Simulation summary

| Crystal | Symmetry | Functional | Result |
|---|---|---|---|
| orthorhombic Co₂Ga | #62 | r2SCAN | ρλ along the worst axis 16.0 ×10⁻¹⁶ Ω m²; degree of transport spin polarisation 87 % |
| tetragonal BaU₂O₇ | #141 | r2SCAN | bulk-to-shear modulus ratio 1.93; longitudinal speed of sound 4.16 km/s; shear sound velocity 2.30 km/s; average elastic wave velocity vm 2.56 km/s; Debye temperature (ΘD) 307 K; minimum lattice thermal conductivity κ_min 0.79 W m-1 K-1 |
| tetragonal CeFeSiN | #129 | r2SCAN | free-carrier plasma frequency 2.23 eV; Fermi-surface rms average of vF 1.90 ×10⁵ m/s; figure of merit ρ0λ 24.2 ×10⁻¹⁶ Ω m²; lowest plasma frequency ωp 1.66 eV; maximum plasma frequency 2.47 eV; ρ0λ along the best axis 19.3 ×10⁻¹⁶ Ω m² |
| tetragonal Cs₂RbHfOF₅ | #107 | r2SCAN | average electron effective mass 0.48 mₑ |